Simulation summary

r2SCAN+rVV10 predicts that the reaction Hf(NMe2)4 → Hf(NMe2)3* + NMe2* (Hf(NMe2)4 = tetrakis(dimethylamido)hafnium) at a full inhibitor layer of butanal (bound by butanal → C4H7O* + ½ H2; 6.1 per nm²) on bare Co(0001) slab (1.47 nm² cell) (remark: not checked against measurements; a structure isn't fully relaxed; from a constrained structure, not a true saddle) has a saddle-point energy relative to the isolated reactants of 5.21 eV and a ΔE‡ (from the adsorbed state) of 5.78 eV.

optB88-vdW//r2SCAN+rVV10 gives the reaction [C4H9S]* + Hf(NMe2)4 → NMe2* + [C4H9S]Hf(NMe2)3 (Hf(NMe2)4 = tetrakis(dimethylamido)hafnium) at a full inhibitor layer of butanethiol (bound by BuSH → C4H9S* + ½ H2; 5.3 per nm²), less one molecule per cell, on W(110) surface covered by half a monolayer of oxygen on triply coordinated sites in a (2×1) pattern (1.70 nm² cell) (remark: not checked against measurements; from a constrained structure, not a true saddle; the reference layer relaxed to a lower form) a saddle-point energy relative to the isolated reactants of 2.39 eV and a ΔE‡ (from the adsorbed state) of 3.23 eV.

optB88-vdW//r2SCAN+rVV10 gives the reaction [C3H4F3S]* + Ru(EtCp)2 → EtCp* + [C3H4F3S]Ru(EtCp) (Ru(EtCp)2 = bis(ethylcyclopentadienyl)ruthenium) at a full inhibitor layer of CF3C2H4SH (bound by CF3C2H4SH → C3H4SF3* + ½ H2; 5.6 per nm²), less one molecule per cell, on bare (100) face of TiN (1.78 nm² cell) (remark: not checked against measurements; from a constrained structure, not a true saddle) a saddle-point energy relative to the isolated reactants of 5.44 eV and a ΔE‡ (from the adsorbed state) of 6.39 eV.

rev-vdW-DF2//r2SCAN+rVV10 predicts that the reaction [C6H6N]* + HfCp2Me2 → Me* + [C6H6N]Hf(C5H5)2Me* (HfCp2Me2 = bis(cyclopentadienyl)dimethylhafnium) at a full inhibitor layer of aniline (bound by aniline → C6H6N* + ½ H2; 1.9 per nm²) on bare Ru(0001) (1.57 nm² cell) (remark: not checked against measurements; from a constrained structure, not a true saddle) has a saddle-point energy relative to the isolated reactants of -0.44 eV and a ΔE‡ (from the adsorbed state) of 0.28 eV.

HSE06-D3(BJ)//r2SCAN+rVV10 gives the reaction Ru(EtCp)* + H2 → RuH(EtCp)* + H* (with that H on an atom that held the fragment) on amorphous HfO2 with 6.7 OH per nm² after the reaction O-H* + Ru(EtCp)(dmpd) → O-Ru(EtCp)* + Hdmpd (1.19 nm² cell) (remark: not checked against measurements; an approximate top, which may be no true saddle; one patch of a glass that a learned potential made; the reference surface relaxed to a lower form) a saddle-point energy relative to the isolated reactants of 0.36 eV.

optB88-vdW//r2SCAN+rVV10 gives the reaction [C6H5O]* + Ru(tmm)(CO)3 → [C6H5O]Ru(tmm)(CO)2* + CO (Ru(tmm)(CO)3 = tricarbonyl(trimethylenemethane)ruthenium) at a full inhibitor layer of phenol (bound by phenol + OH* → C6H5O* + H2O; 4.1 per nm²), less one molecule per cell, on amorphous SiO2 with 4.1 OH per nm² (1.45 nm² cell) (remark: not checked against measurements; from a constrained structure, not a true saddle; one patch of a glass that a learned potential made; the slab has a lower form) a saddle-point energy relative to the isolated reactants of 1.63 eV and a ΔE‡ (from the adsorbed state) of 2.44 eV.

optB88-vdW//r2SCAN+rVV10 predicts that the reaction N-H* + CCTBA → N-Co2(CO)6(C6H10·H)* (with further changes of bonds; CCTBA = dicobalt hexacarbonyl tert-butylacetylene) on a-Si3N4 with 4.3 NH2/nm² and 4.3 NH/nm² (1.16 nm² cell) (remark: r2SCAN+rVV10 missed its lab check on barriers; a higher saddle may lie on the way; a lower path may exist; its edge-sharing tetrahedra may be unusually reactive; one patch of a glass that a learned potential made; the slab has a lower form) has a saddle-point energy relative to the isolated reactants of 1.11 eV.

optB88-vdW//r2SCAN+rVV10 gives the reaction Ru(cymene)(chd) → Ru(cymene)* + chd* (Ru(cymene)(chd) = (1,3-cyclohexadiene)(p-cymene)ruthenium) on bare Mo(110) slab (1.12 nm² cell) (remark: r2SCAN+rVV10 missed its lab check on barriers; a higher saddle may lie on the way; crowded by its periodic images) a saddle-point energy relative to the isolated reactants of -2.62 eV.

rev-vdW-DF2//r2SCAN+rVV10 predicts that the reaction O-[C4H12NSi]* + MoCl5 → O-MoCl4* + [C4H12NSi]Cl at a full inhibitor layer of bis(dimethylamino)dimethylsilane (bound by SiMe2(NMe2)2 + H* → SiC4H12N* + C2H7N; 2.0 per nm²) on model native oxide of Mo: a-MoO3, 4.1 OH nm⁻² (1.46 nm² cell) (remark: not checked against measurements; one patch of a glass that a learned potential made) has a saddle-point energy relative to the isolated reactants of 0.11 eV, an E(adsorbed products) − E(separated reactants) of -0.28 eV and an overall reaction energy, separated reactants to separated products of -0.18 eV.

rev-vdW-DF2//r2SCAN+rVV10 gives the reaction [C8H18O3P]* + Ru(tmm)(CO)3 → [C8H18O3P]Ru(tmm)(CO)2* + CO (Ru(tmm)(CO)3 = tricarbonyl(trimethylenemethane)ruthenium) at a full inhibitor layer of octylphosphonic acid (bound by OctPO3H2 → PC8H18O3* + ½ H2; 5.4 per nm²), less one molecule per cell, on bare Cu(111) slab (1.48 nm² cell) (remark: not checked against measurements; from a constrained structure, not a true saddle; its electronic state is in doubt; the reference layer relaxed to a lower form) a saddle-point energy relative to the isolated reactants of 3.98 eV and a ΔE‡ (from the adsorbed state) of 4.31 eV.

optB88-vdW//r2SCAN+rVV10 predicts that the reaction Ru(EtCp)2 → C14H17Ru* + H* (by C-H scission; Ru(EtCp)2 = bis(ethylcyclopentadienyl)ruthenium) at a full inhibitor layer of aniline (bound by aniline → C6H6N* + H*; 2.7 per nm²), less one molecule per cell, on bare (010) surface plane of NiSi (Pnma indexing, shortest cell edge along b) (1.13 nm² cell) (remark: not checked against measurements; the slab has a lower form) has a saddle-point energy relative to the isolated reactants of -0.10 eV, a shift of the transition-state energy by the inhibitor, inhibited less uninhibited surface, each at its best site of 0.87 eV and an E(adsorbed products) − E(separated reactants) of -0.15 eV.

optB88-vdW//r2SCAN+rVV10 gives the reaction [C4H9O3P]H* + HfCl4 → [C4H9O3P]HfCl3* + HCl at a full inhibitor layer of butylphosphonic acid (bound by BuPO3H2 + OH* → PC4H10O3* + H2O; 1.4 per nm²) on OH-terminated a-WO3 (4.1 OH/nm²) as a model for tungsten native oxide (1.46 nm² cell) (remark: not checked against measurements; an unconfirmed saddle; one patch of a glass that a learned potential made) a saddle-point energy relative to the isolated reactants of -0.75 eV and a ΔE‡ (from the adsorbed state) of 0.47 eV.

HSE06-D3(BJ)//r2SCAN+rVV10 gives the reaction [C6H5N]H* + Ru(EtCp)2 → [C6H5N]Ru(EtCp)* + EtCpH (Ru(EtCp)2 = bis(ethylcyclopentadienyl)ruthenium) at a full inhibitor layer of aniline (bound by aniline + OH* → C6H6N* + H2O; 4.9 per nm²), less one molecule per cell, on hydroxylated wurtzite ZnO(0001), with 5.6 bridging OH per nm² (1.44 nm² cell) (remark: not checked against measurements; from a constrained structure, not a true saddle; the polar slab has an unscreened field) a saddle-point energy relative to the isolated reactants of 6.35 eV and a ΔE‡ (from the adsorbed state) of 7.11 eV.

r2SCAN+rVV10 gives the reaction O-[C4H12NSi]* + Hf(NMe2)4 → O-Hf(NMe2)3* + [C4H12NSi]NMe2 (Hf(NMe2)4 = tetrakis(dimethylamido)hafnium) at a full inhibitor layer of bis(dimethylamino)dimethylsilane (bound by SiMe2(NMe2)2 + H* → SiC4H12N* + C2H7N; 1.9 per nm²) on disordered RuO2 adlayer on Ru(0001) with surface OH coverage of 3.8 per nm² (model of native RuOx on Ru) (1.57 nm² cell) (remark: not checked against measurements; from a constrained structure, not a true saddle; one patch of a glass that a learned potential made) a saddle-point energy relative to the isolated reactants of -0.04 eV and a ΔE‡ (from the adsorbed state) of 1.09 eV.

HSE06-D3(BJ)//r2SCAN+rVV10 predicts that the reaction O-[C6H11]* + MoCl5 → O-MoCl4* + [C6H11]Cl* at a full inhibitor layer of 3-hexyne (bound by hexyne + H* → C6H11*; 2.8 per nm²), less one molecule per cell, on wurtzite CoO(0001) with 5.7 bridging OH per nm² (a model of cobalt's native oxide) (1.40 nm² cell) (remark: not checked against measurements; an unconfirmed saddle; its electronic state is in doubt) has a saddle-point energy relative to the isolated reactants of 0.58 eV and a ΔE‡ (from the adsorbed state) of 3.09 eV.